Computed values

At the rev-vdW-DF2 level, the reaction Mo(CH2CHCH2)Cp(CO)2* → Mo(CH2CHCH2)Cp(CO)* + CO* on Mo(321) precovered with 6.6 CO per nm² (1.67 nm² cell) (remark: this method missed its lab check on clean surfaces' barriers; the saddle has no imaginary mode on a rigid slab; any barrier to entering the layer is left out; the saddle is mainly another motion than the bond's breaking) shows an energy of the transition state relative to the gas-phase reactant of -3.49 eV.